Computed values

Task: estimate the r2SCAN+rVV10 result for K<sub>2</sub>AgZnCl<sub>5</sub> (potassium silver zinc chloride) [Cmc2<sub>1</sub>].
Answer: hole effective mass along a 1.6 m0 and hole eff. mass (c direction) 14 m0

Q: What does r2SCAN shifted to the HSE06 gap give for Cu<sub>4</sub>GeP<sub>8</sub> [I4<sub>1</sub>/a]?
A: The zero-frequency electronic refractive index is 3.65, the ε<sub>inf</sub> is 13.3, the refractive index at 589 nm is 4.52, the birefringence Δn at long wavelengths is 0.136, the birefringence value (Δn) at λ = 589 nm is 0.142 and the direct absorption edge (α = 1 μm⁻¹) is 2.14 eV.

Q: What does r²SCAN give for Co<sub>3</sub>Si<sub>4</sub> (cobalt silicide) [Pnma]?
A: The shortest Co–Si distance is 2.18 angstrom.

Task: estimate the r2SCAN+U result for FeInCr<sub>2</sub>O<sub>8</sub> (iron indium chromium oxide) [C2/m].
Answer: electron occupation of the 3d subshell per chromium atom 3.9, mean energy of the filled chromium 3d states measured from the valence band edge -5.05 eV, electron occupation of the 2p subshell per oxygen atom 4.8 and mean energy of the filled oxygen 2p states measured from the valence band edge -4.37 eV

Q: What does r²SCAN give for CuNi3S8 [R-3]?
A: The magnetic moment on the copper atom is -0.04 μ_B.

Task: estimate the r²SCAN result for Ni14GaSn [P4/mmm].
Answer: electron occupation of the 3d subshell per nickel atom 8.8, centroid of the occupied Ni 3d PDOS (E<sub>F</sub> = 0) -2.22 eV, electron occupation of the 4s subshell per gallium atom 1.3, centroid of the occupied Ga 4s PDOS (E<sub>F</sub> = 0) -7.56 eV, electron occupation of the 4p subshell per gallium atom 2.6 and centroid of the occupied Ga 4p PDOS (E<sub>F</sub> = 0) -4.33 eV

Q: What does r2SCAN+rVV10 give for AgSbO(SeO<sub>3</sub>)<sub>2</sub> [Cmcm]?
A: The m<sub>h</sub>* (DOS) is 4.0 m0, the effective density of states for holes at T = 300 K is 2e+20 cm^-3 and the energy offset between the first and second valence bands is 0.02 eV.

Task: estimate the r2SCAN+rVV10 result for AsOF [Pna21].
Answer: electron occupation of the 2p subshell per fluorine atom 5.5 and mean energy of the filled fluorine 2p states measured from the valence band edge -4.09 eV